Simulation summary

r2SCAN run on H8Si12C4O23F2 (P1, No. 1) finished: net spin moment = 0.00 Bohr magnetons per atom
r2SCAN run on AsPSc2 (Fd-3m, No. 227) finished: net spin moment = 0.00 Bohr magnetons per atom